Computed values

| crystal | space group | case | theory | remark | result |
|---|---|---|---|---|---|
| bare (110) face of tungsten | - | HfCl4 adsorbed on a full inhibitor layer of butylamine (bound by BuNH2 → C4H10N* + ½ H2; 6.1 per nm²), less one molecule per cell,, 1.48 nm² periodic slab model | r2SCAN+rVV10 | - | d(Hf_mol···H_inh), shortest 3.28 Å; vertical distance of the precursor's Hf above the undisturbed layer's highest heavy atom 2.3 Å; net Bader charge of the adsorbed molecule -0.04 e |
| Al | Fm-3m, no. 225 | interstitial O paired with Mo substituting for Al, separated by 3.44 Å, 2 host atoms adjacent to both, 4 Al around O, 108-site supercell | PBEsol on rescaled r2SCAN geometries | not checked against measurements; takes r2SCAN's k-mesh correction, which is too large for this functional; may not be converged with the k-mesh | binding energy E_b (positive values indicate an attractive interaction) 0.030 eV |
| bare (111) face of copper | - | RuO4 adsorbed on a full inhibitor layer of methanethiol (bound by MeSH → CH3S* + ½ H2; 6.1 per nm²), less one molecule per cell,, 1.48 nm² periodic slab model | r2SCAN+rVV10 | the inhibitors move aside, over an unknown barrier | d_min(O_molecule–Cu_surface) 1.91 Å; vertical distance of the precursor's Ru above the undisturbed layer's highest heavy atom -0.4 Å; net Bader charge of the adsorbed molecule -1.47 e |
| the gas-phase dissociative electron attachment e⁻ + As(CF3) → As⁻ + CF3 | - | - | CCSD(T)//ωB97X-D3(BJ) | not checked against measurements | thermodynamic energy threshold E_thr at 0 K 1.52 eV |
| interstitial hydrogen near the interface between amorphous Al2O3 and the underlying amorphous SiO2 | - | on the a-Al2O3 side, 2.5 Å from interface 2, bonds: 1 O at charge +1, 2 Al at charge -1, Fermi level at the valence band maximum of a-Al2O3, chemical potential from H2 molecules | HISS | one site in one model; its depth differs with its charge; not checked against measurements | E^f (q = +1) -3.38 eV |
| Si(110)/SiO2 interface structure | - | IF1 | TASK | one small model of the interface; the same calculation in HSE06 missed its lab check | valence band offset, E_VBM(Si) − E_VBM(a-SiO2) 3.29 eV; E_CBM(a-SiO2) − E_CBM(Si) 4.20 eV |
| a-InGaZnO (In:Ga:Zn = 1:4:1) | - | Ga atom (bonded to 4 O; 2.70 Å from the defect) at an O vacancy (charge +2; the missing O was bonded to 1 In and 2 Ga; nearest metals In at 2.2 Å, Ga at 2.7 Å, Ga at 2.8 Å, In at 3.3 Å and Ga at 3.5 Å) | r2SCAN | such values missed their lab check; a learned potential made the glass | gallium-71 quadrupolar coupling C_Q -22.6 MHz; EFG asymmetry parameter η 0.71 |
| the gas-phase reaction GeH3Cl → GeH3 + Cl | - | - | a collision-limit estimate on ωB97M(2)//PBE0-D3(BJ) | not checked against measurements | log10(k∞,max/s⁻¹) at 200 °C -27.7; log10(k∞,max/s⁻¹) at 300 °C -19.9; log10(k∞,max/s⁻¹) at 400 °C -14.5 |
| dissociative electron capture by gaseous SnF3(OH) to give SnF2(OH)⁻ and atomic fluorine | - | - | CCSD(T)//ωB97X-D3(BJ) | not checked against measurements | thermodynamic energy threshold E_thr at 0 K 0.97 eV |
| α-Al2O3 | R-3c, no. 167 | chromium substituting for aluminum, charge 0, spin 3/2, about C3 symmetry, nucleus: Al with 6 O at 1.84 to 1.98 Å, 3.26 Å from the atom with the most spin, mean of 3 alike | HSE06 | - | ²⁷Al nuclear quadrupole coupling constant (NQCC) 2.20 MHz; EFG asymmetry parameter η 0.58; spin density integrated over the atom's Voronoi cell 0.002 electrons; s-orbital spin population in the atom's PAW sphere 0.001 electrons; l = 1 component of the spin population in the atom's PAW sphere 0.001 electrons; atomic d spin population ρ_d (PAW sphere) 0.001 electrons |
| H at the position of one O atom in amorphous Al2O3 between Ru(0001) electrodes | - | interface 1, 1.1 Å from the electrode's outermost plane, site bonded to 2 Al and 1 Ru, 10.5×10¹³ /cm² | r2SCAN | one site in one model; the defect moves or rebonds away from this site; only its sign was checked against measurements | electron Schottky barrier shift (positive if the effective work function rises) -0.51 eV |
| OH⁻ attack on Ge(OH)3-Cl in water leading to Ge–Cl cleavage | - | 3 additional explicit water molecules, 1 M etchant, associative pathway, not the lowest path found | ωB97M-V/SMD//B3LYP-D4 | this method missed its lab check | Δ‡G at 25 °C (greatest increase from the reactants or any preceding local minimum) 35.7 kJ/mol |
| step from cyclo[CCH2CH2CHCCH2CH2CH]* and O* (initial state) to cyclo[CCH2CH2CHCCHCH2CH]* and OH* (final state) on the Ir(111) facet | - | - | r2SCAN+rVV10//rev-vdW-DF2 | not checked against measurements | Δ_rE for separately adsorbed species -0.14 eV |
| gas-phase proton-transfer reaction SnCl4 + N2H4 → Sn(NH2NH)Cl3 + HCl | - | - | ωB97X-D3(BJ) | - | length of the reacting Sn–Cl bond in the first reactant 2.28 Å; Mayer's bond order for the reacting tin-chlorine bond in the first-listed reactant 1.04; Sn partial charge in the first reactant (Hirshfeld scheme) 0.56 e; internuclear distance of the reacting H–N bond in the second reactant 1.02 Å; MBO(H–N) for the reacting bond in the second reactant 0.99 |
| oxygen vacancy (V_O) close to the interface between amorphous Al2O3 and amorphous InGa3Zn2O8 | - | in the amorphous InGa3Zn2O8, 2.6 Å away from interface 1 | r2SCAN | one site in one model; shallow levels aren't counted; includes a wider rearrangement of the stack; a lower structure may be missing | charge state stable throughout the band gap of amorphous InGa3Zn2O8 2 e |
| AsPtY | P63/mmc, no. 194 | geometry optimized at the r²SCAN level | PBEsol + Boltzmann transport with a constant mean free path | the same calculation in r2SCAN missed its lab check; so anisotropic that a polycrystal's value can lie far from the mean | ordinary R_H at 295 K (H ∥ a, low-field limit, negative if electron-like) -5.83 ×10⁻¹⁰ m³/C; 295 K low-field ordinary Hall coefficient (B along c, electrons negative, holes positive) 21.3 ×10⁻¹⁰ m³/C; orientation-averaged normal Hall coefficient at 295 K (low field, negative for n-type conduction) 3.21 ×10⁻¹⁰ m³/C |